AlGaSeSTe (Cc) by PBEsol (remark: doubtful: two programs disagree under PBEsol) => lowest photon energy hν with α ≥ 10 μm⁻¹ 2.589 eV
AgBaTe<sub>3</sub>Y (Cmcm) by PBEsol => lowest photon energy hν with α ≥ 10 μm⁻¹ 2.133 eV, reflectivity at 589 nm 36.55 %, real refractive index (589 nm) 4.009, Im(ñ) at 589 nm 0.428, real refractive index (193 nm) 1.400, Im(ñ) at 193 nm 1.902
Mg<sub>2</sub>Pb<sub>3</sub>Se<sub>3</sub>Te<sub>2</sub> (Imm2) by HSE06 => lowest photon energy hν with α ≥ 10 μm⁻¹ 2.000 eV, reflectivity at 589 nm 44.65 %, real refractive index (589 nm) 4.942, Im(ñ) at 589 nm 0.635, real refractive index (193 nm) 1.533, Im(ñ) at 193 nm 1.666
GeSe<sub>2</sub>SnTe<sub>2</sub> (P1) by optB86b-vdW => lowest photon energy hν with α ≥ 10 μm⁻¹ 1.284 eV, reflectivity at 589 nm 34.74 %, real refractive index (589 nm) 3.093, Im(ñ) at 589 nm 1.485, real refractive index (193 nm) 1.382, Im(ñ) at 193 nm 1.873
Mg2GaAlIn2O8 (Cm) by RS-DDH => lowest photon energy hν with α ≥ 10 μm⁻¹ 5.685 eV, reflectivity at 589 nm 7.651 %, real refractive index (589 nm) 1.765, Im(ñ) at 589 nm 0.000, real refractive index (193 nm) 2.001, Im(ñ) at 193 nm 0.264
AgLaO<sub>8</sub>SSe (P3m1) by HSE06 => lowest photon energy hν with α ≥ 10 μm⁻¹ 6.756 eV, reflectivity at 589 nm 6.078 %, real refractive index (589 nm) 1.654, Im(ñ) at 589 nm 0.000, real refractive index (193 nm) 1.971, Im(ñ) at 193 nm 0.079
AgH<sub>4</sub>K<sub>2</sub>Tl (Imm2) by r²SCAN => lowest photon energy hν with α ≥ 10 μm⁻¹ 2.429 eV, reflectivity at 589 nm 26.97 %, real refractive index (589 nm) 3.161, Im(ñ) at 589 nm 0.004, real refractive index (193 nm) 1.296, Im(ñ) at 193 nm 1.037
LiAlSnSe4 (Imma) by PBEsol => lowest photon energy hν with α ≥ 10 μm⁻¹ 2.409 eV, reflectivity at 589 nm 28.43 %, real refractive index (589 nm) 3.249, Im(ñ) at 589 nm 0.323, real refractive index (193 nm) 1.611, Im(ñ) at 193 nm 2.176
Al<sub>4</sub>CdP<sub>4</sub>S (Cm) by PBEsol => lowest photon energy hν with α ≥ 10 μm⁻¹ 3.159 eV, reflectivity at 589 nm 28.17 %, real refractive index (589 nm) 3.262, Im(ñ) at 589 nm 0.003, real refractive index (193 nm) 1.478, Im(ñ) at 193 nm 2.536
SnBiSe3 (R-3) by EV93 => lowest photon energy hν with α ≥ 10 μm⁻¹ 1.576 eV, reflectivity at 589 nm 38.62 %, real refractive index (589 nm) 4.149, Im(ñ) at 589 nm 0.725, real refractive index (193 nm) 1.413, Im(ñ) at 193 nm 1.860
Ca<sub>4</sub>F<sub>5</sub>H<sub>3</sub> (P-43m) by PBEsol => lowest photon energy hν with α ≥ 10 μm⁻¹ 5.135 eV, reflectivity at 589 nm 7.002 %, real refractive index (589 nm) 1.720, Im(ñ) at 589 nm 0.000, real refractive index (193 nm) 1.890, Im(ñ) at 193 nm 0.418
Al<sub>2</sub>Ga<sub>2</sub>InSb<sub>5</sub> (Imm2) by evGW0@r²SCAN => lowest photon energy hν with α ≥ 10 μm⁻¹ 2.266 eV, reflectivity at 589 nm 36.77 %, real refractive index (589 nm) 4.052, Im(ñ) at 589 nm 0.338, real refractive index (193 nm) 1.007, Im(ñ) at 193 nm 2.604
Al<sub>2</sub>Ga<sub>2</sub>S<sub>2</sub>SeTe (Cm) by HSE06+D3(BJ) => lowest photon energy hν with α ≥ 10 μm⁻¹ 3.336 eV, reflectivity at 589 nm 22.22 %, real refractive index (589 nm) 2.784, Im(ñ) at 589 nm 0.004, real refractive index (193 nm) 2.356, Im(ñ) at 193 nm 2.293
GePdSe<sub>3</sub> (C2/m) by HSE06 => lowest photon energy hν with α ≥ 10 μm⁻¹ 2.363 eV, reflectivity at 589 nm 33.12 %, real refractive index (589 nm) 3.704, Im(ñ) at 589 nm 0.150, real refractive index (193 nm) 2.199, Im(ñ) at 193 nm 1.720
As<sub>3</sub>Be<sub>2</sub>SbSi<sub>2</sub> (C2) by PBEsol => lowest photon energy hν with α ≥ 10 μm⁻¹ 2.179 eV, reflectivity at 589 nm 41.18 %, real refractive index (589 nm) 4.554, Im(ñ) at 589 nm 0.346, real refractive index (193 nm) 1.229, Im(ñ) at 193 nm 2.699
SSiTe (P2<sub>1</sub>/c) by rev-vdW-DF2 => lowest photon energy hν with α ≥ 10 μm⁻¹ 2.232 eV, reflectivity at 589 nm 30.42 %, real refractive index (589 nm) 3.426, Im(ñ) at 589 nm 0.325, real refractive index (193 nm) 2.021, Im(ñ) at 193 nm 1.817
Zn2SnSe3S (Cm) by PBEsol => lowest photon energy hν with α ≥ 10 μm⁻¹ 1.918 eV, reflectivity at 589 nm 28.93 %, real refractive index (589 nm) 3.208, Im(ñ) at 589 nm 0.589, real refractive index (193 nm) 2.077, Im(ñ) at 193 nm 2.276
Mn3WO6 (R-3) by PBEsol (remark: not the ground state) => lowest photon energy hν with α ≥ 10 μm⁻¹ 0.957 eV, real refractive index (589 nm) 1.882, real refractive index (193 nm) 2.054
As<sub>3</sub>Fe<sub>2</sub>Ge<sub>8</sub>P<sub>5</sub> (P1) by r²SCAN+rVV10 => lowest photon energy hν with α ≥ 10 μm⁻¹ 1.772 eV, reflectivity at 589 nm 48.00 %, real refractive index (589 nm) 5.289, real refractive index (193 nm) 1.397, Im(ñ) at 193 nm 3.014
SrSnO3 (Imma), Ba substituting for Sr, 25% Ba by PBEsol => lowest photon energy hν with α ≥ 10 μm⁻¹ 3.168 eV, reflectivity at 589 nm 16.36 %, real refractive index (589 nm) 2.357, Im(ñ) at 589 nm 0.057, real refractive index (193 nm) 2.475, Im(ñ) at 193 nm 0.808
LiGaS<sub>2</sub> (lithium thiogallate) (I-42d) by PBEsol => lowest photon energy hν with α ≥ 10 μm⁻¹ 3.590 eV, reflectivity at 589 nm 18.68 %, real refractive index (589 nm) 2.522, Im(ñ) at 589 nm 0.000, real refractive index (193 nm) 2.279, Im(ñ) at 193 nm 1.722
In<sub>4</sub>O<sub>12</sub>Sn<sub>3</sub> (P1) by HSE06 => lowest photon energy hν with α ≥ 10 μm⁻¹ 4.133 eV, reflectivity at 589 nm 11.31 %, real refractive index (589 nm) 2.013, Im(ñ) at 589 nm 0.000, real refractive index (193 nm) 2.135, Im(ñ) at 193 nm 0.498
ordered Zn<sub>0.2</sub>Cd<sub>0.8</sub>Se (I-4) by PBEsol+D3 => lowest photon energy hν with α ≥ 10 μm⁻¹ 2.243 eV, reflectivity at 589 nm 25.59 %, real refractive index (589 nm) 2.984, Im(ñ) at 589 nm 0.411, real refractive index (193 nm) 2.061, Im(ñ) at 193 nm 1.601
Heusler Fe<sub>2</sub>SnTi (Fm-3m) by r²SCAN => lowest photon energy hν with α ≥ 10 μm⁻¹ 1.078 eV, reflectivity at 589 nm 60.47 %, real refractive index (193 nm) 1.798